{"formula": "beta-HfB₂O₅", "xc": "DFT-PBEsol", "density [g/cm³]": 6.87, "energy above competing phases [meV/atom]": -31}
{"formula": "Ti4AgGa7Al4", "sg": "P-42m", "xc": "DFT (r2SCAN)", "density [g/cm³]": 5.92, "energy above competing phases [meV/atom]": 49, "cohesive energy [eV/atom]": 3.86, "states at Fermi level [per eV per atom]": 0.43}
{"formula": "BiNb₂S₄", "sg": "R3̄m", "xc": "optB88-vdW", "density [g/cm³]": 5.93, "energy above competing phases [meV/atom]": 16, "states at Fermi level [per eV per atom]": 0.56}
{"formula": "P₁₅S₂", "sg": "P2₁/c", "xc": "r2SCAN+rVV10", "density [g/cm³]": 2.43, "energy above competing phases [meV/atom]": 32, "cohesive energy [eV/atom]": 3.50}
{"formula": "gamma-lithium metaborate", "observed": "LiBO2 (phase not stated): density 2.18 g/cm³ (298 K, monoclinic)", "xc": "DFT (r2SCAN)", "density [g/cm³]": 2.89, "energy above competing phases [meV/atom]": -17, "cohesive energy [eV/atom]": 5.89}
{"formula": "Ni2In2Al", "sg": "P-3m1", "xc": "DFT-PBEsol", "density [g/cm³]": 7.80, "energy above competing phases [meV/atom]": 45, "states at Fermi level [per eV per atom]": 0.29}
{"formula": "manganese monosilicide", "sg": "Pnma", "observed": "MnSi (P213): density 5.85 g/cm³ (X-ray)", "xc": "DFT (r2SCAN)", "density [g/cm³]": 5.25, "energy above competing phases [meV/atom]": 109, "cohesive energy [eV/atom]": 4.17, "states at Fermi level [per eV per atom]": 0.35}
{"formula": "ZnIn₂TiO₆", "sg": "R3", "xc": "r2SCAN+rVV10", "density [g/cm³]": 6.39, "energy above competing phases [meV/atom]": 58, "cohesive energy [eV/atom]": 5.15}
{"formula": "TaIO₅", "sg": "Pm", "xc": "DFT (r2SCAN)", "density [g/cm³]": 6.11, "energy above competing phases [meV/atom]": 59, "cohesive energy [eV/atom]": 4.94}
{"formula": "Nd₂Os₃B₅", "sg": "C2", "xc": "DFT (r2SCAN)", "density [g/cm³]": 10.63, "energy above competing phases [meV/atom]": -12, "states at Fermi level [per eV per atom]": 0.39}
{"formula": "NaAg₂SbO₄", "sg": "P4₁22", "xc": "DFT (r2SCAN)", "density [g/cm³]": 6.50, "energy above competing phases [meV/atom]": 27, "cohesive energy [eV/atom]": 3.74}
{"formula": "ZrW₂N₄", "sg": "Pnnm", "xc": "r2SCAN+rVV10", "density [g/cm³]": 10.77, "energy above competing phases [meV/atom]": -105, "cohesive energy [eV/atom]": 7.12, "states at Fermi level [per eV per atom]": 0.04}
{"formula": "Pt6Ag2Sn8H", "sg": "Amm2", "case": "no spin", "xc": "DFT (r2SCAN)", "density [g/cm³]": 11.38, "cohesive energy [eV/atom]": 4.34, "states at Fermi level [per eV per atom]": 0.334}
{"formula": "rock-salt yttrium monotelluride", "case": "spin-paired calculation", "xc": "DFT (r2SCAN)", "density [g/cm³]": 6.14, "cohesive energy [eV/atom]": 4.71, "states at Fermi level [per eV per atom]": 0.573}
{"formula": "MgTi₂B₆", "sg": "P6/mmm", "xc": "DFT (r2SCAN)", "density [g/cm³]": 3.86, "energy above competing phases [meV/atom]": 4, "cohesive energy [eV/atom]": 6.14, "states at Fermi level [per eV per atom]": 0.10}
{"formula": "GeSbS3", "sg": "R-3", "xc": "r2SCAN+rVV10", "density [g/cm³]": 3.77, "energy above competing phases [meV/atom]": 57, "cohesive energy [eV/atom]": 3.51}
{"formula": "Cs4MgS3", "sg": "P21", "xc": "r2SCAN+rVV10", "density [g/cm³]": 3.93, "energy above competing phases [meV/atom]": 54, "cohesive energy [eV/atom]": 3.16}
{"formula": "Pt2Si3", "sg": "R-3m", "xc": "DFT (r2SCAN)", "density [g/cm³]": 9.63, "cohesive energy [eV/atom]": 5.42, "states at Fermi level [per eV per atom]": 0.364}
{"formula": "HfGe₃O₈", "sg": "P2/c", "xc": "DFT (r2SCAN)", "density [g/cm³]": 7.48, "cohesive energy [eV/atom]": 5.66}
{"formula": "Ca₁₀(O₂)(PO₄)₆", "sg": "P3̄", "xc": "DFT (r2SCAN)", "density [g/cm³]": 3.22, "energy above competing phases [meV/atom]": -17, "cohesive energy [eV/atom]": 5.83}
{"formula": "ScGeH₃CO₃", "sg": "R3̄", "xc": "r2SCAN+D4", "density [g/cm³]": 2.56, "energy above competing phases [meV/atom]": 67}
{"formula": "CaPt₃", "sg": "Pm3̄m", "xc": "DFT (r2SCAN)", "density [g/cm³]": 15.43, "energy above competing phases [meV/atom]": 191, "cohesive energy [eV/atom]": 5.41, "states at Fermi level [per eV per atom]": 1.00}
{"formula": "lithium niobite", "sg": "Cm", "xc": "DFT (r2SCAN)", "density [g/cm³]": 5.56, "energy above competing phases [meV/atom]": 163, "cohesive energy [eV/atom]": 5.87}
{"formula": "CuPtO₂", "sg": "Pmmm", "xc": "DFT (r2SCAN)", "density [g/cm³]": 10.13, "energy above competing phases [meV/atom]": 62, "cohesive energy [eV/atom]": 4.42, "states at Fermi level [per eV per atom]": 0.35}